Simulation summary

[rev-vdW-DF2] MoO2(ads) → MoO(ads) + O(ads) on hexagonal MoSi2(10-11) (Si termination): Mo-O bond length in the transition state (breaking bond) = 2.67 Å, TS imaginary mode frequency with a frozen slab (absolute value) = 29 cm⁻¹, net adsorbate charge at the transition state from Bader analysis = -2.31 e, ZPE difference between transition state and initial state = -0.02 eV
[rev-vdW-DF2] the reaction Mo(CO)* → Mo* + CO* on Si-terminated Mo3Si(110) (remark: an earlier saddle may be higher): Mo-O bond length in the transition state (breaking bond) = 2.65 Å, TS imaginary mode frequency with a frozen slab (absolute value) = 61 cm⁻¹, net adsorbate charge at the transition state from Bader analysis = -0.26 e, ZPE difference between transition state and initial state = -0.01 eV
[rev-vdW-DF2] decomposition of surface-bound MoO(C6H6) to surface-bound Mo(C6H6) and oxygen adatom on Mo(110) (remark: the saddle has no imaginary mode on a rigid slab; the barrier may be too low, as DFT didn't follow the whole path): Mo-O bond length in the transition state (breaking bond) = 2.70 Å, net adsorbate charge at the transition state from Bader analysis = -2.07 e, ZPE difference between transition state and initial state = -0.02 eV
[rev-vdW-DF2] formation of MoO(NH2)* and H2O* from MoO(H2O)(NH2)* on the Mo/N-terminated (001) facet of β-phase Mo2N (remark: the saddle is mainly another motion than the bond's breaking): Mo-O bond length in the transition state (breaking bond) = 2.84 Å, TS imaginary mode frequency with a frozen slab (absolute value) = 89 cm⁻¹, net adsorbate charge at the transition state from Bader analysis = -0.59 e, ZPE difference between transition state and initial state = -0.05 eV